wurtzite GaN (P63mc), Fe on Ga's site next to Li on Ga's site, charge -2, Cs symmetry, local vibrational mode: the 4th highest of 9, in a phonon gap | DFT-r2SCAN (remark: its lab check passed, but had no case like this) | isotope shift of the harmonic wavenumber (¹⁵N in place of ¹⁴N at an N 2.02 Å from the defect's Li) -4.0 cm-1